CoHf2 (I4/mcm)
functional: PET-OMat-S (machine-learned potential)
bulk modulus B: 133 GPa

Cu3LaO12V4 (C2/m)
functional: PBE+U
average volume per atom: 10.5 Å^3/atom

AgBa2CoN (P4/mmm)
functional: PBEsol
formation energy per atom: -0.40 eV/atom

Al5As5InN (Pmm2)
functional: GFN1-xTB (tight binding)
remark: without LO-TO splitting
maximum zone-center phonon frequency (no LO-TO splitting): 422 cm⁻¹

Se2Zr3 (I4/mmm), at a pressure of 1.5 GPa
functional: r2SCAN+D3(BJ)
unit cell dimension a: 3.610 angstrom
cell length c: 16.09 angstrom
ρ: 6.837 g/cm3
mean nearest-neighbour distance: 2.739 angstrom
minimum distance from Se to its nearest neighbors: 2.722 angstrom
distance from selenium to the furthest atom in its first coordination sphere: 2.808 angstrom

Bi2RuTiO6 (C2/m)
functional: PBEsol
ρ: 8.964 g/cm3
mean nearest-neighbour distance: 2.036 angstrom
unit cell dimension a: 5.846 angstrom
unit cell dimension b: 5.430 angstrom
cell length c: 7.759 angstrom
cell angle beta (conventional cell): 94.26 °

C4H8N2Se4 (C2/m)
functional: MACE-MPA-0 (machine-learned potential)
remark: doubtful: it includes the strain energy of another functional's geometry
formation energy per atom: -0.04 eV/atom

PtS4Zr (I4_1md)
functional: PBEsol
average volume per atom: 20.2 Å^3/atom